hexagonal BaIr2 in No. 191, 193Ir Mössbauer resonance
functional: DFT (r2SCAN)
δ_IS (Ir, rel. to Ir metal): 2.70 mm/s

Co in Im-3m
functional: DFT (r2SCAN)
ΔE_f: -0.01 eV/atom
observed: Co (β, fcc, Fm-3m): formation enthalpy = 0.11 kcal/mol (298 K, relative to hexagonal α-Co)

trigonal Ba3GdFe2O9 in No. 156
functional: r²SCAN+U shifted to the HSE06 gap
calculated absorption threshold measured from the band-gap energy: 0.03 eV
E_onset (direct absorption, α = 10/μm): 0.94 eV
direct absorption coefficient at 589 nm: 9.0 per μm
ideal solar cell efficiency η (thickness L = 0.5 μm, direct absorption): 26.3 %

monoclinic Tl2Zn(SO4)2·6H2O in No. 14
functional: r²SCAN shifted to the HSE06 gap
n_∞: 1.64
high-frequency dielectric constant ε_∞: 2.69
real refractive index (589 nm): 1.66
long-wavelength birefringence: 0.012
birefringence (λ = 589 nm): 0.013
Abbe's number: 48
observed: refractive index = 1.6291 (monoclinic, single crystal, at 486 nm, greatest principal value), size of the birefringence = 0.0237 (monoclinic Tutton's salt, single crystal, at 589 nm)

monoclinic Li2MgPaTe4 in No. 10
functional: r²SCAN+rVV10
calculated minimum direct energy gap: 0.11 eV
calculated band gap in the presence of spin-orbit coupling: 0.08 eV

cubic ScAg2Ga in No. 216
functional: DFT (r2SCAN)
L* value: 74
a* coordinate in CIELAB color space: -3
CIE b*: 10
CIELAB chroma: 11

trigonal Sr3MnNb2O9 in No. 164
functional: hybrid DFT (HSE06)
calculated E_g: 2.36 eV

orthorhombic Mg3Au2Zn2 in No. 65
functional: DFT (r2SCAN)
ε_2^inter(3 eV): 7.6
ε_2^inter(5 eV): 2.7

tetragonal Ta8Fe in No. 139
functional: DFT (r2SCAN)
shortest Ta–Fe bond length: 2.76 angstrom
NN Ta–Ta separation: 2.82 angstrom

CuMn3Fe8O16 in R3m
functional: r²SCAN+U
density of states at the Fermi level: 0.13 per eV per atom

orthorhombic RbNaSnF6 in No. 60
functional: DFT (r2SCAN)
energy above the convex hull: 1 meV per atom
cohesive energy (E_coh): 4.12 eV/atom
density: 3.92 g cm⁻³
energy of formation including the spin-orbit interaction: -2.965 eV/atom

orthorhombic Pd3Au2Bi in No. 65
functional: DFT (r2SCAN)
L* value: 82
a* coordinate in CIELAB color space: -3
CIE b*: 1
CIELAB chroma: 3

La4Ti5Te3O24 in P1
functional: DFT (r2SCAN)
calculated E_g: 2.33 eV

orthorhombic Mg3TiO2(BO3)2 in No. 26
functional: DFT (r2SCAN)
elastic stiffness constant C11: 244 GPa
elastic stiffness constant C12: 91.8 GPa
elastic stiffness constant C13: 72.8 GPa
elastic stiffness constant C22: 272 GPa
elastic stiffness constant C23: 88.9 GPa
elastic stiffness constant C33: 307 GPa

triclinic C11H18N6 in No. 2
functional: r²SCAN+rVV10
E(VB) − E(VB−1): 0.01 eV

MoCrFe in Imma
functional: DFT (r2SCAN)
electric field gradient V_zz at Mo: 0.58 ×10²¹ V/m²
quadrupole asymmetry parameter for molybdenum: 0.07
Mo quadrupolar coupling constant C_Q (absolute value): 0.307 MHz
highest pure quadrupole resonance frequency of molybdenum: 0.092 MHz
electric field gradient V_zz at Cr: -1.74 ×10²¹ V/m²
quadrupole asymmetry parameter for chromium: 0.15

Sr7Y6SeF30 in R-3
functional: r²SCAN + spin-orbit coupling
spin-orbit splitting energy Δ_0 of the valence band: 0.27 eV
valence-band spin-splitting energy: 0.00 meV
valence-band spin-splitting coefficient α: 0.00 eV Å
spin-splitting energy ΔE (CB): 0.00 meV
linear spin-splitting coefficient of the conduction band: 0.00 eV Å

orthorhombic Ca2Ta2O7 in No. 63
functional: r²SCAN shifted to the HSE06 gap
n_∞: 1.99
high-frequency dielectric constant ε_∞: 3.96
real refractive index (589 nm): 2.03
long-wavelength birefringence: 0.032
birefringence (λ = 589 nm): 0.035
Abbe's number: 33

tetragonal ordered Sn0.25Ge0.75 in No. 115
functional: DFT (r2SCAN)
reflectivity (450 nm): 45 %
reflectivity (550 nm): 42 %
reflectivity (633 nm): 43 %
reflectivity (650 nm): 43 %

rhombohedral Sc3RuZn8 in No. 160
functional: DFT (r2SCAN)
NN Zn–Zn separation: 2.49 angstrom
shortest Sc–Ru bond length: 2.74 angstrom
shortest Sc–Zn bond length: 2.86 angstrom

Mg4Ag2Ga3 in C2/m
functional: DFT (r2SCAN)
reflectivity (450 nm): 80 %
reflectivity (550 nm): 80 %
reflectivity (633 nm): 77 %
reflectivity (650 nm): 76 %

monoclinic Sr4Ga2Si5 in No. 10
functional: DFT (r2SCAN)
ΔE_f: -0.40 eV/atom

tetragonal Sc3NbCo4 in No. 139
functional: DFT (r2SCAN)
Re ε_r at 633 nm wavelength: 11
ε″(633 nm): 19

rhombohedral Fe6CoNi in No. 166
functional: DFT (r2SCAN)
electric field gradient V_zz at Co: 0.33 ×10²¹ V/m²
quadrupole asymmetry parameter for cobalt: 0.00
Co quadrupolar coupling constant C_Q (absolute value): 3.33 MHz
highest pure quadrupole resonance frequency of cobalt: 0.713 MHz
electric field gradient V_zz at Ni: -0.25 ×10²¹ V/m²
quadrupole asymmetry parameter for nickel: 0.00